{"compound": "wurtzite AlN", "space_group": "#186", "system": "arsenic at the aluminum position, spin-polarized, total moment 1 μB at charge state -3 and 0 μB at charge state -4", "method": "DD-r2SCAN", "remark": "one charge is never the lowest (negative U); an unsure charge correction; such values missed their lab check", "free-to-bound emission linewidth at 0 K (hole capture in charge state -4) [eV]": 0.52}
{"compound": "4H-SiC", "space_group": "#186", "system": "aluminum at the carbon position, at a cubic (k) C lattice site, total spin moment 0 μB in the +5 charge state and 1 μB in the +4 charge state", "method": "HISS", "remark": "it has rearranged away from the named sites; an unsure charge correction; such values missed their lab check", "PL FWHM (0 K, electron capture, initial charge +5) [eV]": 0.42}
{"compound": "rock salt MgO", "system": "chromium at the magnesium position, spin-polarized, total moment 3 μB at charge state +1 and 4 μB at charge state 0", "method": "DD-r2SCAN", "remark": "such values missed their lab check", "PL FWHM (0 K, electron capture, initial charge +1) [eV]": 0.84, "free-to-bound emission linewidth at 0 K (hole capture in charge state 0) [eV]": 0.79}
{"compound": "diamond (C)", "system": "complex of tin on a lattice site and the hydrogen interstitial, spin-polarized, total moment 1 μB at charge state 0 and 0 μB at charge state -1", "method": "HISS", "remark": "the pair isn't bound at some charges; such values missed their lab check", "PL FWHM (0 K, electron capture, initial charge 0) [eV]": 0.34, "free-to-bound emission linewidth at 0 K (hole capture in charge state -1) [eV]": 0.31}
{"compound": "β-Ga₂O₃", "system": "complex of a gallium vacancy and the hydrogen interstitial, Ga sublattice position coordinated by 4 O atoms, mean separation 1.84 Å, total spin magnetization 1 μB (charge state +1), 2 μB (charge state 0), metastable state of the +1 defect", "method": "HISS", "remark": "may be a broken-symmetry spin state; one charge is never the lowest (negative U); the spin is unsure; such values missed their lab check", "PL FWHM (0 K, electron capture, initial charge +1) [eV]": 0.61}
{"compound": "alpha-Al₂O₃", "space_group": "#167", "system": "tantalum at the aluminum position, spin-polarized, total moment 0 μB at charge state +2 and 1 μB at charge state +1", "method": "r2SCAN", "remark": "such values missed their lab check", "PL FWHM (0 K, electron capture, initial charge +2) [eV]": 0.71, "free-to-bound emission linewidth at 0 K (hole capture in charge state +1) [eV]": 0.72}
{"compound": "β-Si₃N₄", "system": "complex of hafnium at the silicon position and the oxygen interstitial, overall spin moment 1 μB when the defect charge is -1, 0 μB when it is -2, metastable arrangement when it is -2", "method": "r2SCAN", "remark": "one charge is never the lowest (negative U); such values missed their lab check", "PL FWHM (0 K, electron capture, initial charge -1) [eV]": 0.64, "free-to-bound emission linewidth at 0 K (hole capture in charge state -2) [eV]": 0.45}
{"compound": "wurtzite BeO", "system": "hydrogen interstitial, spin-polarized, total moment 1 μB at charge state 0 and 0 μB at charge state -1", "method": "r2SCAN", "remark": "one charge is never the lowest (negative U); such values missed their lab check", "PL FWHM (0 K, electron capture, initial charge 0) [eV]": 1.10, "free-to-bound emission linewidth at 0 K (hole capture in charge state -1) [eV]": 1.01}
{"compound": "zinc blende ZnSe", "system": "gold at the zinc position, spin-polarized, total moment 1 μB at charge state 0 and 0 μB at charge state -1", "method": "HISS", "remark": "such values missed their lab check", "PL FWHM (0 K, electron capture, initial charge 0) [eV]": 0.16, "free-to-bound emission linewidth at 0 K (hole capture in charge state -1) [eV]": 0.15}
{"compound": "low quartz (SiO₂)", "system": "complex of fluorine at the oxygen position and magnesium at the silicon position, spin-polarized, total moment 1 μB at charge state +2 and 0 μB at charge state +1", "method": "HISS", "remark": "it has rearranged away from the named sites; such values missed their lab check", "PL FWHM (0 K, electron capture, initial charge +2) [eV]": 0.75}
{"compound": "monoclinic HfO₂", "system": "complex of nitrogen at the oxygen position and an oxygen vacancy, first O site 4-coordinate by Hf, mean 2.20 Å, second O site 3-coordinate by Hf, mean 2.08 Å, spin-only moments 1 μB (charge +2) and 0 μB (charge +1), charge +2 in a higher-lying local minimum", "method": "DD-r2SCAN", "remark": "one charge is never the lowest (negative U); such values missed their lab check", "PL FWHM (0 K, electron capture, initial charge +2) [eV]": 0.53}
{"compound": "ZB GaAs", "system": "complex of sulfur at the arsenic position and the hydrogen interstitial, overall spin moment 0 μB when the defect charge is +2, 1 μB when it is +1, metastable arrangement when it is +1", "method": "HISS", "remark": "one charge is never the lowest (negative U); the pair isn't bound at some charges; such values missed their lab check", "PL FWHM (0 K, electron capture, initial charge +2) [eV]": 0.17, "free-to-bound emission linewidth at 0 K (hole capture in charge state +1) [eV]": 0.24}